Simulation summary

CdAg2GeTe2Se2 in No. 42 / GW (G₀W₀@HSE06) / calculated band gap 0.8 eV